First-principles data

tetragonal Au1 Ga1 Te2 (space group I4̄2d, no. 122), at the lattice parameters of AgGaTe₂ | r2SCAN meta-GGA | mean NN distance 2.694 Å | average nearest-neighbor distance at the 4-coordinate Au site 2.753 Å
monoclinic K1 Nb1 O6 Sc2 (space group C2/m, no. 12) | r2SCAN meta-GGA (remark: doubtful) | CBM effective mass 1.57 m_e
Cd2Hg2SeTe3 (space group Pmm2) | r2SCAN meta-GGA | lattice constant a 4.580 Å | b 9.158 Å | c-axis length 6.433 Å | density 6.694 g cm⁻³ | mean NN distance 2.761 Å
orthorhombic N3 Sc2 Sn1 (space group Immm, no. 71) | HSE06 hybrid DFT | calculated band gap 0.0 eV
orthorhombic La2 Mg1 Sr1 (space group Pmm2, no. 25) | HSE06 hybrid DFT | lowest q = 0 optical phonon frequency ν_opt (minus sign if imaginary) 36.27 1/cm
ZnHgTe2 (space group Pmn21), at 1 GPa | DFT (PBEsol) (remark: doubtful: the gap is so narrow that the bands may be crossed or inverted) | calculated smallest valence-to-conduction band gap at the same k-point 0.133 eV
BaRuAsO6 (space group P312) | PBEsol+SOC (remark: not the ground state) | magnetization M 0.3 μB/atom
trigonal C2 Sc3 Se2 Y1 (space group P3m1, no. 156) | r2SCAN meta-GGA | mean atomic volume 17 A^3/atom
orthorhombic Cd1 Hg2 Se3 (space group Cmc2₁, no. 36) | PBEsol+D3(BJ) | calculated band gap 0.0 eV
cubic Ca₂Sn (space group Fm3̄m, no. 225) | DFT (PBEsol) | VRH shear modulus G 21.55 GPa | E_VRH 53.10 GPa | elastic stiffness coefficient c11 66.69 GPa | elastic stiffness coefficient c12 16.22 GPa | elastic stiffness coefficient c44 19.39 GPa
orthorhombic In4 Ir1 Pt1 Sr2 (space group Amm2, no. 38), at the lattice parameters of Sr₂CoIrIn₄ | r2SCAN meta-GGA | mean NN distance 2.847 Å | average nearest-neighbor distance at the 9-coordinate Pt site 2.932 Å
hexagonal C2 Si1 W1 (space group P6₃mc, no. 186) | DFT (PBEsol) | elastic stiffness coefficient c33 487.4 GPa | elastic stiffness coefficient c44 83.00 GPa | VRH Poisson's ratio 0.290 | longitudinal acoustic velocity (polycrystalline average) 6.763 km/s | S-wave velocity of the polycrystalline material 3.678 km/s | ΘD (elastic) 540.7 K
trigonal Ga1 In5 N6 (space group P3m1, no. 156) | HSE06 hybrid DFT | calculated band gap 0.9 eV
orthorhombic Co1 Ni3 Si6 V2 (space group Fmm2, no. 42) | MVS | N(E) within ~0.4 eV of EF 0.515 states/eV per atom
trigonal Hf2 S4 Se2 Zr1 (space group P3m1, no. 156) | rVV10 | hole conductivity effective mass (directional harmonic mean) 0.317 m_e | VRH shear modulus G 24.18 GPa | E_VRH 59.89 GPa | elastic stiffness coefficient c11 127.0 GPa | elastic stiffness coefficient c12 26.51 GPa
Li6InSn (space group P-6m2) | r2SCAN meta-GGA | density 3.053 g cm⁻³ | mean NN distance 2.893 Å | lattice constant a 5.982 Å | c-axis length 4.830 Å | average nearest-neighbor distance at the 12-coordinate Li site 2.987 Å